Calculated properties

Q³ α-cristobalite SiO₂(101) surface (4.9 SiOH nm⁻²), band of the O-H stretch of weakly hydrogen-bonded OH bonded to Si (the lower in wavenumber of 2 such; one mode per cell) at the reacting site before the step O-H* + Ru(EtCp)(dmpd) → O-Ru(dmpd)* + EtCpH (dmpd = 2,4-dimethylpentadienyl), 1.6 nm² cell / GGA-PBEsol / bond length averaged over the stretching bonds: 0.984 Å